DFT results

| crystal | symmetry | system | functional | result |
|---|---|---|---|---|
| Y₂CO | R3̄m | - | r2SCAN | volume 15.3 Å³ per atom |
| CuPdH | P4/mmm | - | anisotropic Eliashberg theory in PBEsol | Tc obtained by solving the anisotropic Eliashberg equations 0.2 K |
| BiGeSbO₆ | P312 | gap: HSE06, wavelength: 589, thickness: 500 | r2SCAN with independent particles and HSE06's gap, at long wavelengths | static refractive index in the independent-particle approximation 2.09; long-wavelength birefringence in the independent-particle approximation 0.001 |
| Na2ThP2 | P-3m1 | - | r2SCAN+rVV10 | density ρ 4.64 g/cc; energy relative to competing phases -17 meV per atom; cohesive energy of the solid 4.17 eV/atom |
| AlBe₂LiS₄ | I4̄2m | - | r2SCAN | density ρ 2.24 g/cc; energy relative to competing phases 56 meV per atom; cohesive energy of the solid 4.37 eV/atom |
| PtKCs | P6₃/mmc | - | r2SCAN+rVV10 | E_f -0.03 eV/atom |
| TlHS | P2₁ | - | r2SCAN | conduction-band effective mass 0.47 m_e |
| Zn₂BaO₃ | Cmc2₁ | - | r2SCAN | ion-clamped dielectric constant (r²SCAN) 3.99 |
| Ir₆RhNi | Fm3̄m | - | time-dependent r2SCAN | energy of the dominant peak in the electron energy-loss spectrum from time-dependent DFT 34.3 eV |
| Pt₂KSe₃ | R3̄m | - | r2SCAN | E_f -0.75 eV/atom |
| Sc₃ErO₆ | Ia3̄ | - | r2SCAN | density ρ 5.30 g/cc; energy relative to competing phases 25 meV per atom |
| RuSrPH | P4/nmm | - | r2SCAN+rVV10 | calculated bandgap 0.00 eV |